| Crystal | Space group | Theory | Shear modulus μ [GPa] | Modulus of elasticity [GPa] |
|---|---|---|---|---|
| Sc6Co5 | Immm | r2SCAN | 50 | 126 |
| YSc3O6 | Ibca | r2SCAN | 79 | 206 |
| CuZn3 | P3m1 | r2SCAN | 56 | 144 |
| AgGaSnSe4 | I-4 | r2SCAN+rVV10 | 16 | 41 |
| La3GaO | Pm-3m | r2SCAN+rVV10 | 40 | 102 |
| K3NaSn3Se8 | P4/nbm | r2SCAN | 9 | 23 |
| Hf2ZrSb | Cmcm | r2SCAN | 35 | 94 |
| Ti5GeSi2 | I4/mcm | r2SCAN | 90 | 223 |